crystal  space group  system  method  remark  result
MoSiN2  P3m1, #156  lattice parameters set to MoAlN2 values  LDA  -  average DOS within approximately ±0.2 eV of the Fermi level 0.174 states/eV per atom; avg. Fermi velocity v_F 1.317 10⁵ m/s
TiTaRe2 intermetallic  Pmmm, #47  -  HSE06  -  average DOS within approximately ±0.2 eV of the Fermi level 0.397 states/eV per atom; avg. Fermi velocity v_F 6.816 10⁵ m/s; isotropic shear modulus μ (Hill approximation) 119.7 GPa; Young's modulus (Voigt–Reuss–Hill average) 313.9 GPa; Poisson's ratio ν_H in the Hill approximation 0.312; polycrystalline longitudinal sound velocity 5.211 km/s
HfNbPd4  Pmmm  on the lattice of TaNbPd4  TM  -  average DOS within approximately ±0.2 eV of the Fermi level 0.635 states/eV per atom
palladosilicide (palladium silicide)  -  -  SCAN+rVV10  -  average DOS within approximately ±0.2 eV of the Fermi level 0.186 states/eV per atom
Ca2InGaAs2  P4mm  at 3 GPa  r²SCAN-L  -  average DOS within approximately ±0.2 eV of the Fermi level 0.289 states/eV per atom
Hf2VAu intermetallic  P4/mmm, #123  -  r²SCAN  doubtful: the average over energy may be far from the value at the Fermi level itself, and can even change the other way  average DOS within approximately ±0.2 eV of the Fermi level 1.020 states/eV per atom
YPtPdIn intermetallic  F-43m, #216  -  LAK  -  average DOS within approximately ±0.2 eV of the Fermi level 0.452 states/eV per atom; avg. Fermi velocity v_F 7.382 10⁵ m/s
AgIn2Au intermetallic  I4mm, #107  -  PBEsol  -  average DOS within approximately ±0.2 eV of the Fermi level 0.321 states/eV per atom; avg. Fermi velocity v_F 10.01 10⁵ m/s; isotropic shear modulus μ (Hill approximation) 14.49 GPa; Young's modulus (Voigt–Reuss–Hill average) 40.59 GPa; Drude plasma energy ħω_p averaged over directions 7.260 eV; unscreened plasma energy in the basal plane 7.347 eV